compound; space group; system; functional; result
W2RuCo5; Amm2; -; PET-OMat-S (machine-learned potential); "G_Hill 136.0 GPa; VRH Young's modulus 347.0 GPa; ν (Hill average) 0.275; polycrystalline longitudinal elastic wave velocity vl 5.777 km s⁻¹; shear sound speed (polycrystalline) 3.217 km s⁻¹; Debye temperature from elastic constants 465.2 K"
Pd3Ni7; C2/m; -; PET-OMat-S (machine-learned potential); "G_Hill 74.98 GPa; VRH Young's modulus 198.7 GPa; ν (Hill average) 0.325; polycrystalline longitudinal elastic wave velocity vl 5.403 km s⁻¹; shear sound speed (polycrystalline) 2.752 km s⁻¹; Debye temperature from elastic constants 398.3 K"
Mg4Zn4Se7Te; P3m1; -; PET-OMat-S (machine-learned potential); "G_Hill 18.74 GPa; VRH Young's modulus 49.64 GPa; elastic stiffness c11 72.73 GPa; elastic stiffness c12 35.23 GPa; elastic stiffness c13 30.13 GPa; elastic stiffness c33 87.46 GPa"
Ni2Co4Al3; P-3m1; -; EAM (force field); "G_Hill 46.88 GPa; VRH Young's modulus 127.2 GPa; elastic stiffness c11 243.4 GPa; elastic stiffness c12 113.0 GPa; elastic stiffness c13 92.08 GPa; elastic stiffness c33 251.4 GPa"
Co6NiPd; Pm; Pm order with 67% unlike pairs; EAM (force field); "G_Hill 58.66 GPa; VRH Young's modulus 158.7 GPa; Γ-point frequency of the computational cell's topmost phonon branch 307.2 cm⁻¹; total energy with respect to the Pmm2-ordered phase -1.202 meV atom⁻¹; ν (Hill average) 0.353; polycrystalline longitudinal elastic wave velocity vl 5.281 km s⁻¹"
MgPb3SnS5; R3m; -; MACE-MPA-0 (machine-learned potential); "G_Hill 23.06 GPa; VRH Young's modulus 60.42 GPa; elastic stiffness c11 76.22 GPa; elastic stiffness c12 36.37 GPa; elastic stiffness c13 42.68 GPa; elastic stiffness c33 82.29 GPa"
Al6BAs7; R3m; -; MACE-MPA-0 (machine-learned potential); "G_Hill 34.16 GPa; VRH Young's modulus 90.14 GPa; elastic stiffness c11 134.9 GPa; elastic stiffness c12 62.30 GPa; elastic stiffness c13 50.73 GPa; elastic stiffness c33 151.7 GPa"
FeCo3Ni4; Immm; -; EAM (force field); "G_Hill 68.63 GPa; VRH Young's modulus 181.6 GPa; ν (Hill average) 0.323; polycrystalline longitudinal elastic wave velocity vl 5.473 km s⁻¹; shear sound speed (polycrystalline) 2.799 km s⁻¹; Debye temperature from elastic constants 418.8 K"
LaHAt2; R3m; on the lattice of LaFAt2; vdW-DF2; "G_Hill 8.41 GPa; VRH Young's modulus 21.35 GPa; elastic stiffness c11 47.20 GPa; elastic stiffness c12 13.80 GPa; elastic stiffness c13 4.39 GPa"
Ba2CaS3; P-3m1; -; PET-OMAD-S (machine-learned potential); "G_Hill 27.70 GPa; VRH Young's modulus 69.73 GPa; elastic stiffness c11 79.56 GPa; elastic stiffness c12 28.36 GPa; elastic stiffness c13 34.33 GPa; elastic stiffness c33 80.95 GPa"
Au3Cu3Sn2; Pmmm; -; PET-OMat-S (machine-learned potential); "G_Hill 15.39 GPa; VRH Young's modulus 43.86 GPa; ν (Hill average) 0.425; polycrystalline longitudinal elastic wave velocity vl 3.093 km s⁻¹; shear sound speed (polycrystalline) 1.116 km s⁻¹; Debye temperature from elastic constants 146.4 K"
Zr5In2Ge; I4/mmm; -; PET-OMat-S (machine-learned potential); "G_Hill 38.02 GPa; VRH Young's modulus 100.8 GPa; elastic stiffness c11 125.2 GPa; elastic stiffness c12 85.48 GPa; elastic stiffness c13 83.94 GPa; elastic stiffness c33 115.2 GPa"
InGa3N4; R3m; on the lattice of InAl3N4; PET-OMAD-S (machine-learned potential); "G_Hill 79.87 GPa; VRH Young's modulus 212.7 GPa; elastic stiffness c11 336.0 GPa; elastic stiffness c12 149.5 GPa; elastic stiffness c13 129.8 GPa; elastic stiffness c33 404.9 GPa"
HfZr2NbO8; I4/mmm; -; MACE-MPA-0 (machine-learned potential); "G_Hill 92.23 GPa; VRH Young's modulus 245.8 GPa; elastic stiffness c11 534.7 GPa; elastic stiffness c12 100.5 GPa; elastic stiffness c13 98.29 GPa; elastic stiffness c33 540.5 GPa"
Mg4Se3S; P-43m; -; GGA-PBEsol; "G_Hill 15.76 GPa; VRH Young's modulus 42.82 GPa; elastic stiffness c11 62.09 GPa; elastic stiffness c12 44.64 GPa; elastic stiffness c44 23.40 GPa"
WMg6; Fm-3m; -; PET-OMat-S (machine-learned potential); "G_Hill 33.08 GPa; VRH Young's modulus 81.66 GPa; elastic stiffness c11 77.45 GPa; elastic stiffness c12 38.10 GPa; elastic stiffness c44 46.86 GPa; ν (Hill average) 0.234"